Calculated properties

germanium dangling bond back-bonded to three O atoms with an Br atom added, near the interface of GeO2 on germanium(001), within non-crystalline GeO2, 3.6 Å from interface no. 2 / HSE06 (remark: one site in one model; a nearby site is lower; a lower state of another sort isn't counted; the site was built around H, so may be tight; a lower structure may be missing; not checked against measurements) / passivation reaction energy (negative if exothermic) exchanging atoms with Br2 molecules (Fermi level at mid-gap of Ge): -1.45 eV / passivation reaction energy (negative if exothermic) from HBr, releasing 1/2 H2 (Fermi level at mid-gap of Ge): -0.91 eV